First-principles data

Task: estimate the HSE06 result for a neutral Ir-site vacancy (V(Ir)) in B2Ir2Sr in No. 70 (calculated in a cell of 30 atoms).
Answer: electronic DOS in a window of about ±0.4 eV centered on the Fermi energy 0.179 states/eV per atom

Q: What does HSE06 give for a neutral Co-site vacancy (V(Co)) in Al4Co2Rh in No. 166 (calculated in a cell of 28 atoms)?
A: The electronic DOS in a window of about ±0.4 eV centered on the Fermi energy is 0.346 states/eV per atom.